Crystal & System & Functional & Remark & Adsorption energy E$_{ads}$ (negative = exothermic) [eV] \\
\hline
HOAc on an otherwise adsorbate-free Pt(111) facet & 0.94 intact molecules per nm² & rev-vdW-DF2 & the same calculation in r2SCAN+rVV10 missed its lab check & -0.68 \\